DFT results

We ran MACE-MPA-0 (machine-learned potential) on Sn$_9$Pb$_3$O$_{16}$ [No. 21] and found that its bulk modulus is 44 GPa. When ordered Ga$_2$Al$_{0.5}$In$_{0.5}$ScO$_6$ [No. 1] is calculated with SevenNet-0 (machine-learned potential), the bulk modulus is 141 GPa. When InAl3O6 [R3] is calculated with SevenNet-l3i5 (machine-learned potential), the bulk modulus is 202 GPa. When TiSiC$_2$ [No. 156] is calculated with PET-OMAD-S+D3(BJ) (machine-learned potential), the bulk modulus is 189 GPa. We ran PET-MAD-S 1.6 (machine-learned potential) on TaNbTe8 [P422] and found that its bulk modulus is 29 GPa. When FeRu [No. 123] is calculated with PET-OMat-S (machine-learned potential), the bulk modulus is 118 GPa. We ran DFT-PBE on Cu$_3$VSe$_3$S [No. 160] and found that its bulk modulus is 37 GPa. We ran DFT-PBE on ordered Sn$_{0.75}$Si$_{0.25}$O$_2$ [No. 10] and found that its bulk modulus is 192 GPa. When SnC$_3$Si$_8$ [No. 8] is calculated with PET-OMat-S (machine-learned potential), the bulk modulus is 66 GPa. When Li4Al3GaC4 [P-43m] is calculated with DFT-PBEsol, the bulk modulus is 133 GPa. When ordered BiSbS$_{1.5}$Te$_{1.25}$Se$_{0.25}$ [No. 6] is calculated with MACE-MPA-0+D3(BJ) (machine-learned potential), the bulk modulus is 35 GPa. When ordered Sn$_{0.5}$Ge$_{0.5}$O$_2$ [No. 47] is calculated with DFT-PBEsol, the bulk modulus is 204 GPa.